Simulation summary

crystal	space group	system	theory	result
monoclinic HfO2	No. 14	pair made of a sulfur atom occupying an oxygen lattice site and a hydrogen interstitial defect, q = +3, 3-fold coordinated O site, host O–Hf bond lengths 2.04–2.14 Å	DFT (r2SCAN)	Bader effective charge of an individual O atom at a distance of 1.6 Å from the defect center -1.34 e; Bader effective charge of an individual Hf atom at a distance of 1.8 Å from the defect center 2.56 e; Bader effective charge of an individual O atom at a distance of 2.1 Å from the defect center -1.30 e; Bader effective charge of an individual Hf atom at a distance of 2.8 Å from the defect center 2.62 e; Bader effective charge of an individual Hf atom at a distance of 2.9 Å from the defect center 2.65 e; Bader effective charge of an individual O atom at a distance of 2.9 Å from the defect center -1.19 e
alpha-Al2O3	R-3c	Ca on Al's site next to Y on Al's site, charge -1	DFT (r2SCAN)	Bader effective charge of an individual O atom at a distance of 1.2 Å from the defect center -1.55 e; Bader effective charge of an individual O atom at a distance of 2.0 Å from the defect center -1.63 e; Bader effective charge of an individual O atom at a distance of 2.1 Å from the defect center -1.64 e; Bader effective charge of an individual Al atom at a distance of 2.3 Å from the defect center 2.51 e; Bader effective charge of an individual Al atom at a distance of 2.5 Å from the defect center 2.51 e; Bader effective charge of an individual O atom at a distance of 2.6 Å from the defect center -1.61 e